Calculated properties

DFT-PBEsol gives rhombohedral SnHg3ZnTe5 (R3m) a formation energy from the elements of -0.1 eV atom⁻¹. DFT-PBEsol predicts that tetragonal Sr3Co2O6 (I4/mmm) has a formation energy from the elements of -2.1 eV atom⁻¹. DFT-r2SCAN gives Ga2AlPAs2 (Cm) a formation energy from the elements of -0.5 eV atom⁻¹. MACE-MPA-0 (machine-learned potential) gives Ti4Ta4Se3S (I4mm) (remark: doubtful: it includes the strain energy of another functional's geometry) a formation energy from the elements of -0.8 eV atom⁻¹. PET-OMat-S+D3(BJ) (machine-learned potential) predicts that Cs4BeAs2 (R-3m) has a formation energy from the elements of -0.4 eV atom⁻¹. DFT (LDA) predicts that tetragonal Zn3PtGa4 (P4/mmm) (remark: doubtful: it includes the strain energy of another functional's geometry) has a formation energy from the elements of -0.1 eV atom⁻¹. TM predicts that tetragonal In2Sc2Zr (I4/mmm) has a formation energy from the elements of -0.2 eV atom⁻¹. revTPSS gives rhombohedral Pt3Te2 (R32) a formation energy from the elements of -0.2 eV atom⁻¹. SOGGA11 predicts that tetragonal SrMgPtGe2 (I-4m2) has a formation energy from the elements of -0.7 eV atom⁻¹. SevenNet-l3i5 (machine-learned potential) predicts that tetragonal AgVGe (P4/nmm) has a formation energy from the elements of -0.1 eV atom⁻¹. DFT-r2SCAN gives rhombohedral Ba2PtSi (R3m) a formation energy from the elements of -0.8 eV atom⁻¹. AM05 predicts that monoclinic NaSbSe3 (C2/m) (remark: doubtful: it includes the strain energy of another functional's geometry) has a formation energy from the elements of -0.4 eV atom⁻¹. DFT-HSE06 predicts that tetragonal Ba4Zr3O10 (I4/mmm) has a formation energy from the elements of -3.3 eV atom⁻¹. DFT-r2SCAN gives rhombohedral RbAgF2 (R-3m) a formation energy from the elements of -2.0 eV atom⁻¹. DFT-r2SCAN predicts that orthorhombic CdLa2 (Cmcm) has a formation energy from the elements of -0.3 eV atom⁻¹. DFT-r2SCAN gives monoclinic MgCdZnTeSe2 (Pm) a formation energy from the elements of -0.9 eV atom⁻¹. SevenNet-0 (machine-learned potential) predicts that RbHgAlF6 (P312) has a formation energy from the elements of -2.7 eV atom⁻¹. DFT (LDA) predicts that Nb2AsP (R3m) (remark: doubtful: it includes the strain energy of another functional's geometry) has a formation energy from the elements of -0.7 eV atom⁻¹. MACE-MPA-0 (machine-learned potential) gives MnFe2Rh (I4/mmm) a formation energy from the elements of 0.0 eV atom⁻¹. PET-OMat-S (machine-learned potential) predicts that orthorhombic LaMn2Ge2N (Cmmm) has a formation energy from the elements of -0.5 eV atom⁻¹. DFT-r2SCAN predicts that trigonal SnGe6Si (P3m1) has a formation energy from the elements of 0.1 eV atom⁻¹. DFT-r2SCAN predicts that monoclinic LiCuP2 (C2/m) has a formation energy from the elements of -0.2 eV atom⁻¹. RPA@r²SCAN gives VIr2Ni2 (C2/m) a formation energy from the elements of -0.2 eV atom⁻¹. DFT-HSE06 predicts that ScHfB4 (Immm) has a formation energy from the elements of -1.0 eV atom⁻¹. DFT-PBEsol predicts that trigonal Ti3MoCu2 (P-3m1) has a formation energy from the elements of -0.1 eV atom⁻¹. DFT (LDA) predicts that monoclinic Zn3SeS2 (Cc) (remark: doubtful: it includes the strain energy of another functional's geometry) has a formation energy from the elements of -0.8 eV atom⁻¹. DFT-HSE06 predicts that tetragonal Ag2CaSiTe4 (I-42m) has a formation energy from the elements of -0.5 eV atom⁻¹. r²SCAN+SOC gives rhombohedral ZrNb2Si2C5 (R3m) a formation energy from the elements of 0.0 eV atom⁻¹. DFT-PBEsol predicts that VGeBi (I4mm) has a formation energy from the elements of 0.1 eV atom⁻¹. DFT-PBEsol gives trigonal CsKZn2P2 (P-3m1) a formation energy from the elements of -0.4 eV atom⁻¹. MACE-MPA-0 (machine-learned potential) gives Sc3ZnC (P63/m) (remark: doubtful) a formation energy from the elements of -0.4 eV atom⁻¹. DFT-r2SCAN predicts that tetragonal CsRbAu2H6 (I-4m2) has a formation energy from the elements of -0.2 eV atom⁻¹.